First-principles data

Compound	Space group	System	Method	Remark	Result
4H-silicon carbide	-	complex of a C antisite on the Si site and a Mg dopant on a Si site, 4H polytype, charge 0, spin 1, on the hexagonal site of Si and the quasi-cubic site of Si, about C1 symmetry, nucleus: C with 3 Si at 1.85 Å and 1 Mg at 2.17 Å, 3.15 Å from the atom with the most spin	r2SCAN on HSE06 geometries	the ground state is unsure	spin-up minus spin-down electron count in the atom's Voronoi cell 0.416 electrons
alpha-alumina	-	complex of a Mg dopant on an Al site and an Y dopant on an Al site, charge +2, spin 3/2, about C1 symmetry, nucleus: Y with 8 O at 2.07 to 3.00 Å, part of the defect, 3.05 Å from the atom with the most spin	PBEsol on HSE06 geometries	-	spin-up minus spin-down electron count in the atom's Voronoi cell 0.021 electrons
diamond cubic silicon	-	complex of a substitutional Se atom and an O interstitial defect, charge +1, spin 1/2, about Cs symmetry, nucleus: Si with 1 O at 1.60 Å, 2 Si at 2.32 Å and 1 Se at 2.44 Å, 4.09 Å from the atom with the most spin	DD-PBE0 on HSE06 geometries	probably depends on the cell's size	spin-up minus spin-down electron count in the atom's Voronoi cell 0.062 electrons
β-Ga2O3	C2/m	Ti on Ga's site, charge 0, spin 1/2, on the Ga site with 6 O at a mean 2.00 Å, about Cs symmetry, nucleus: Ga with 6 O at 1.93 to 2.07 Å, 3.07 Å from the atom with the most spin, mean of 2 alike	HSE06 hybrid DFT	-	spin-up minus spin-down electron count in the atom's Voronoi cell 0.007 electrons; s-orbital spin population in the atom's PAW sphere 0.006 electrons; atomic p spin population ρp (PAW sphere) 0.001 electrons; integrated d spin density inside the atomic PAW sphere 0.001 electrons